Crystal	Space group	Case	Theory	Remark	Lowest plasmon energy (best-conducting or mean polarization) [eV]
Th2O2Te3	P4mm	wavelength: 633, thickness: 10	PBEsol, for the best-conducting or the mean polarisation	-	14.58
intermetallic Ca2Pt2Ga	C2/c	-	r2SCAN, for the best-conducting or the mean polarisation	-	11.39
intermetallic SrMg2Sn2	P4/nmm	wavelength: 633, thickness: 10	r2SCAN+rVV10, for the best-conducting or the mean polarisation	above a zero of ε1 at 1.45 eV that is too damped to count	11.70
Hf3N2Cl2	R3m	-	r2SCAN+rVV10, for the best-conducting or the mean polarisation	-	22.45
intermetallic Sr2Mg2Rh	P21/m	wavelength: 633, thickness: 10	PBEsol, for the best-conducting or the mean polarisation	-	7.02
MgPtGe	Pnma	-	r2SCAN, for the best-conducting or the mean polarisation	-	17.72
BaIrIn2	Cmcm	-	r2SCAN+rVV10, for the best-conducting or the mean polarisation	-	11.12
Pd3Pb2Se2	R-3m	-	r2SCAN+rVV10, for the best-conducting or the mean polarisation	above a zero of ε1 at 0.66 eV that is too damped to count	14.17
intermetallic Nb3V4Pd	Im-3m	-	r2SCAN+rVV10, for the best-conducting or the mean polarisation	-	10.78
CaAu	Pm-3m	wavelength: 633, thickness: 10	PBEsol, for the best-conducting or the mean polarisation	above a zero of ε1 at 2.15 eV that is too damped to count	6.45
VS2 (vanadium(IV) sulfide)	P-3m1	wavelength: 633, thickness: 200	PBEsol, for the best-conducting or the mean polarisation	-	7.74
intermetallic LiCuSn	P63/mmc	wavelength: 250, thickness: 10	PBEsol, for the best-conducting or the mean polarisation	-	12.80
Zr3AlC	Cmcm	-	r2SCAN, for the best-conducting or the mean polarisation	above a zero of ε1 at 1.76 eV that is too damped to count	17.04
half-Heusler LiAuSb	-	-	r2SCAN, for the best-conducting or the mean polarisation	-	2.46
Y2NiPo6	Amm2	-	r2SCAN+rVV10, for the best-conducting or the mean polarisation	-	14.44
Na4Bi2Te (sodium bismuth telluride)	I4/mmm	-	r2SCAN, for the best-conducting or the mean polarisation	-	2.83
intermetallic BaSrZn	I4mm	wavelength: 633, thickness: 10	PBE, for the best-conducting or the mean polarisation	-	8.04
BaMg2NiH8 (barium magnesium nickel hydride)	P-3m1	wavelength: 633, thickness: 10	PBEsol, for the best-conducting or the mean polarisation	-	1.82
Sc3TlB (scandium thallium boride)	Pm-3m	-	r2SCAN, for the best-conducting or the mean polarisation	-	7.74
Sr2InN (strontium indium nitride)	Cmcm	wavelength: 1064, thickness: 10	PBEsol, for the best-conducting or the mean polarisation	above a zero of ε1 at 1.93 eV that is too damped to count	7.11
LiAlGe (lithium aluminum germanide)	P4/nmm	wavelength: 250, thickness: 10	PBEsol, for the best-conducting or the mean polarisation	above a zero of ε1 at 0.64 eV that is too damped to count	14.15
TaTe3	P21/m	-	r2SCAN+rVV10, for the best-conducting or the mean polarisation	-	18.31
CrB-type NbB	Cmcm	-	r2SCAN, for the best-conducting or the mean polarisation	-	22.05
intermetallic CaMg4Pd	Cmcm	-	r2SCAN, for the best-conducting or the mean polarisation	-	10.49
NaPtB	Pbam	wavelength: 413, thickness: 10	r2SCAN, for the best-conducting or the mean polarisation	-	16.70
intermetallic YCu5Al7	Imm2	-	r2SCAN, for the best-conducting or the mean polarisation	-	16.30
NbSe3 (niobium triselenide)	P21/m	-	r2SCAN, for the best-conducting or the mean polarisation	-	20.50
intermetallic PtCu4Al2	I4/mmm	-	r2SCAN, for the best-conducting or the mean polarisation	above a zero of ε1 at 4.90 eV that is too damped to count	17.15
Hf6NiSi2 (hafnium nickel silicide)	P-62m	-	r2SCAN, for the best-conducting or the mean polarisation	-	18.57
intermetallic CaMgCd	Imma	wavelength: 300, thickness: 10	PBEsol, for the best-conducting or the mean polarisation	-	10.22
Zr5Te4	I4/m	-	r2SCAN, for the best-conducting or the mean polarisation	-	18.21
Mo2Si3	I4/mmm	-	r2SCAN+rVV10, for the best-conducting or the mean polarisation	-	22.09